crystal & space group & system & functional & remark & result & experimental value \\
\hline
CCuNb2 & #194 & - & r²SCAN & - & formation enthalpy -0.3 eV atom⁻¹ & - \\
MgAl2O4 spinel & Fd-3m & +1.6% uniaxial strain along [110], other dimensions held & rigid-ion Morse (force field) & - & E(ε) − E(0) 2.525 meV per atom; uniaxial tensile stress (negative in compression) 5.312 GPa & - \\
Sc3RuPt2 & P4/mmm & - & MACE-MPA-0 (machine-learned potential) & - & mean atomic volume 17 A^3/atom & - \\
NbAl5 & Amm2 & - & GGA-PBEsol & - & electronic density of states near the Fermi level (within about 0.2 eV) 0.389 states/eV per atom; Voigt–Reuss–Hill shear modulus 36.39 GPa; isotropic Young's modulus in the Voigt–Reuss–Hill (VRH) scheme 98.14 GPa; Drude ħω_p (rms average over x, y and z) 5.118 eV; directionally averaged resistivity–mean free path product 13.81 10⁻¹⁶ Ω m²; polycrystalline Poisson's ratio ν (Hill average) 0.349 & - \\
Br2ClI & #12 & +3% biaxial strain in the (001) plane, other dimensions held & TPSSh & - & computed direct band gap 2.119 eV & - \\
AgAl3Cu2ScZr2 & #38 & - & r²SCAN & - & electronic density of states near the Fermi level (within about 0.2 eV) 0.478 states/eV per atom & - \\
AlCa2Ge & #63 & - & GGA-PBEsol & - & bulk modulus B0 49 GPa & - \\
Mg2PbSe3 & #12 & - & HSE & - & crystal density 5.845 g cm⁻³; average nearest-neighbor distance ⟨dNN⟩ 2.808 angstrom; average distance from Se to its 6 nearest neighbors 2.863 angstrom & - \\
Zr3AlC2N2 & P3m1 & - & SG4 & - & formation enthalpy -0.9 eV atom⁻¹ & - \\
α-PbO2-type GeO2 & Pbcn & +1.5% shear strain between [010] and [100] & r²SCAN & - & E(ε) − E(0) 1.141 meV per atom; shear component of the stress tensor 2.667 GPa & - \\
Nb2NiSi2 & #127 & - & GGA-PBEsol & - & computed band gap Eg 0.0 eV & - \\
Be5HgS3Se3 & #156 & - & GGA-PBEsol & - & single-crystal elastic constant C13 42.21 GPa; single-crystal elastic constant C33 179.6 GPa; single-crystal elastic constant C44 40.18 GPa; polycrystalline Poisson's ratio ν (Hill average) 0.259; speed of sound (longitudinal, polycrystalline) 5.458 km s⁻¹; aggregate shear-wave velocity VS 3.112 km s⁻¹ & - \\
Ba2CrO5STa & #107 & - & r²SCAN & not the ground state & largest local magnetic moment (spin contribution) 2.612 μ_B & - \\
CSnYZr & #187 & - & HSE & - & computed band gap Eg 0.0 eV & - \\
Fr2Rb2Ag4Te3Se & Cm & - & r²SCAN & - & mean atomic volume 36 A^3/atom & - \\
As2B4InP3 & #44 & - & HSE & - & computed direct band gap 0.852 eV & - \\
CdMg2S2Se2Zn & #38 & - & r²SCAN & - & mean atomic volume 24 A^3/atom & - \\
CdCl6Cs2Sr & #225 & - & GGA-PBEsol & - & bulk modulus B0 28 GPa & - \\
GeMg2Se4 & #227 & at 3 GPa & TM & - & computed band gap Eg 0.0 eV & GeMg2Se4 (orthorhombic, Pnma) at ambient pressure: band gap = 2.02 eV (single crystal) \\
Al3Ga4InP8 & #160 & - & GGA-PBEsol & - & minimum optical phonon frequency ω_min at the Γ point (imaginary modes negative) 37.24 cm^-1; direction-averaged lattice contribution to the thermal conductivity at 300 K 30.60 W/m-K; κ_lat ⊥ c at 300 K 38.02 W/m-K; c-axis lattice thermal conductivity at 300 K 15.74 W/m-K; average lattice thermal conductivity of the isotopically pure crystal at 300 K 31.55 W/m-K & - \\
Cu4PdZn3 & #229 & - & GGA-PBEsol & - & electronic density of states near the Fermi level (within about 0.4 eV) 0.293 states/eV per atom; maximum phonon frequency at Γ (simulation cell) 258.7 cm^-1 & - \\
scheelite-type YVO4 & I41/a & - & r²SCAN & - & Voigt–Reuss–Hill shear modulus 64.65 GPa; isotropic Young's modulus in the Voigt–Reuss–Hill (VRH) scheme 170.3 GPa; single-crystal elastic constant C11 257.1 GPa; single-crystal elastic constant C12 127.7 GPa; single-crystal elastic constant C13 103.1 GPa; single-crystal elastic constant C33 223.7 GPa & YVO4 (I41/amd): Young's modulus = 133 GPa \\
I6LaNa2Rb & #146 & - & SevenNet-l3i5+D3(BJ) (machine-learned potential) & without LO-TO splitting & highest-frequency Γ mode without LO–TO splitting 146 cm^-1 & - \\
InGa3Te3S & P3m1 & at 2 GPa & r²SCAN+D3(BJ) & - & minimum optical phonon frequency ω_min at the Γ point (imaginary modes negative) 24.29 cm^-1 & - \\